Computed values

LAK gives ε-TiH2 (I4/mmm) a DOS near EF (about ±0.2 eV) of 0.322 states/eV per atom, a polarization-averaged intraband plasma energy of 3.193 eV, a ħω_p,ab of 3.149 eV, a Drude plasma frequency for light polarized along c of 3.281 eV, a ρ0λ averaged over transport directions of 16.79 10⁻¹⁶ Ω m² and a product of resistivity and electron mean free path in the ab plane of 17.37 10⁻¹⁶ Ω m². DFT-PBEsol gives O4PtRh (Cmmm, orthorhombic) (+1.5% [010] uniaxial strain) (remark: doubtful: the average over energy may be far from the value at the Fermi level itself, and can even change the other way) a DOS near EF (about ±0.2 eV) of 0.649 states/eV per atom. DFT-PBEsol predicts that Mo2NbTa (Fm-3m, cubic) ((001)-plane biaxial strain: -3%) has a DOS near EF (about ±0.2 eV) of 0.561 states/eV per atom, a strain-induced change in total energy of 43.27 meV/atom and a mean biaxial stress (tension positive) of -14.23 GPa. DFT-PBE predicts that Al2CNTi4 (P-3m1, trigonal) ((0001)-plane biaxial strain: +1.5%) has a DOS near EF (about ±0.2 eV) of 0.443 states/eV per atom, a strain-induced change in total energy of 4.953 meV/atom and a mean biaxial stress (tension positive) of 4.202 GPa. PBE+rVV10L gives AlCuMn2 (Pmmm, orthorhombic) (strained +2.25% in shear between [010] and [100]) a DOS near EF (about ±0.2 eV) of 0.794 states/eV per atom, an average vF of 3.175 10⁵ m/s, a spin polarization near the Fermi level of -35.40 % and a largest on-site spin moment of 2.640 μ_B. DFT-r2SCAN gives AlPtY (P-62m, hexagonal) (with the lattice vectors of YPtIn) a DOS near EF (about ±0.2 eV) of 0.706 states/eV per atom. DFT-PBE predicts that TaNbCN (Pmm2) (-1% uniaxial strain along [010]) has a DOS near EF (about ±0.2 eV) of 0.519 states/eV per atom, a strain-induced change in total energy of 2.813 meV/atom and a σ (uniaxial, tension positive) of -7.856 GPa. optB88-vdW gives CrNiO4Pd2 (P2/m, monoclinic) a DOS near EF (about ±0.2 eV) of 0.561 states/eV per atom, a spin polarization near the Fermi level of 59.28 % and a largest on-site spin moment of 2.425 μ_B.